First-principles data

Within DFT (PBE), rhombohedral MgS2 (R-3m) (started as R-3m) is found to have a cell volume per atom of 20.9 Å³ per atom.
As measured, SrZrO3 (Pnma) has a formation enthalpy of -1778.2 kJ/mol (298 K). SrZrO3 (Amm2) was studied in DFT (r2SCAN) (remark: doubtful: it includes the strain energy of another functional's geometry), where its ΔHf equals -3.55 eV atom⁻¹.
TiBrCl (P4/nmm) was studied in SevenNet-l3i5 (machine-learned potential), where its cell volume per atom equals 23.2 Å³ per atom.
trigonal ReMoWS9 (P3m1) was studied in PET-MAD-S 1.6 (machine-learned potential), where its cell volume per atom equals 26.3 Å³ per atom.